Calculated properties

crystal, space group, system, functional, remark, result, measured
monoclinic Pb3Sn3SeS5, Cm, -, r2SCAN+rVV10, -, hole mass (harmonic mean over directions) 0.443 m_e; highest zone-centre vibration of the computed cell 236.1 cm⁻¹; energy of mixing from PbSnSe2 and PbSnS2 in the R3m structure 0.895 meV/atom, -
PtCu, P63/mmc, -, HSE06, -, density of states within about 0.4 eV of the Fermi level 0.297 states/eV per atom, -
LaScInN3, P2/m, -, PBEsol, -, formation energy -0.93 eV per atom, -
hexagonal hafnium silver germanide (HfAgGe), P-6m2, -, PBEsol+SOC, doubtful, mean Fermi velocity 2.838 10⁵ m/s, -
tetragonal lead gallium niobium oxide (Pb2GaNbO6), I4/m, -, r2SCAN, doubtful, electron effective mass 0.70 electron masses, -
monoclinic ordered Ge0.5Sn0.5SSe, Cm, -, rVV10, doubtful: it relaxed to a cell whose proportions differ from the given one's by over 8%, volume 23.7 Å³ per atom, -
monoclinic titanium zirconium sulfide (TiZr2S6), C2/m, -, rVV10, -, hole mass (harmonic mean over directions) 0.647 m_e; shear modulus (Hill average) 24.80 GPa; Young's modulus (Hill average) 61.67 GPa; highest zone-centre vibration of the computed cell 331.4 cm⁻¹; Poisson's ratio (Hill average) 0.243, -
cubic Li (lithium metal), Im-3m, -, AM05, -, density of states within about 0.4 eV of the Fermi level 0.487 states/eV per atom, -
YTiC, P4/nmm, on the lattice of YTiO, rSCAN, -, calculated band gap 0.00 eV, -
trigonal tantalum zirconium vanadium nitride (TaZrVN3), P3, -, PBEsol+DMFT, -, largest lasting moment of a d shell in the paramagnet 0.203 μB; largest instantaneous moment of a d shell 1.737 μB; mass enhancement of the quasiparticles 1.162, -
orthorhombic ordered RaBe2As1.5P0.5, Amm2, -, PET-MAD-S 1.6 (machine-learned potential), -, transverse speed of sound in a polycrystal 2.475 km/s; elastic Debye temperature 298.0 K, -
tetragonal lithium yttrium selenide (LiYSe2), P4/mmm, -, HSE06, -, calculated smallest direct gap 1.042 eV, -
orthorhombic ordered In0.5Ga0.5As0.5Sb0.5, Pmm2, uniaxially strained by -4.5% along [100], r2SCAN, without LO-TO splitting, highest zone-center phonon 245 cm⁻¹, -
trigonal calcium manganese iodide (Ca2MnI6), P-31m, -, rVV10, -, formation energy -1.56 eV per atom, -
orthorhombic aluminum bismuth selenide (Al5Bi3Se3), Pmm2, -, MS1, -, volume 30.5 Å³ per atom, -
tetragonal yttrium zirconium phosphide (Y2ZrP3), I4/mmm, "+1% equibiaxial strain in (001), other strain components zero", PBEsol, without LO-TO splitting, highest zone-center phonon 338 cm⁻¹, -
cubic Fe-Ir compound FeIr7, Fm-3m, 5 GPa, PBEsol, not the ground state, calculated band gap 0.00 eV, -
MoNb2TaC4, Pmmm, -, r2SCAN-L, -, volume 11.1 Å³ per atom, -
tetragonal Co-Rh-Ni compound CoRh2Ni, I-4m2, -, PBEsol, -, bulk modulus 241 GPa, -
trigonal ordered LiBa0.5Ca0.5As, P-3m1, -, PBEsol, -, volume 22.9 Å³ per atom, -
hexagonal Ag-Al compound Ag3Al, P-6m2, -, PBEsol, -, elastic constant C13 84.51 GPa; elastic constant C33 192.5 GPa; elastic constant C44 37.36 GPa; Poisson's ratio (Hill average) 0.344; longitudinal speed of sound in a polycrystal 4.321 km/s; transverse speed of sound in a polycrystal 2.108 km/s, -
chalcopyrite copper aluminum diselenide, I-42d, "biaxial ε∥ = +2%, (100) plane", r2SCAN, -, calculated band gap 1.42 eV, unstrained CuAlSe2 (I-42d): band gap 2.67 eV (direct)
tetragonal GaAl6BN8, P-4m2, -, PET-OMat-S (machine-learned potential), -, shear modulus (Hill average) 132.3 GPa; Young's modulus (Hill average) 325.2 GPa; elastic constant C11 414.3 GPa; elastic constant C12 43.03 GPa; elastic constant C13 143.9 GPa; elastic constant C33 307.6 GPa, -
hexagonal ordered ScSb0.5P0.5, P6_3/mmc, -, SCAN+rVV10, -, formation energy -1.35 eV per atom, -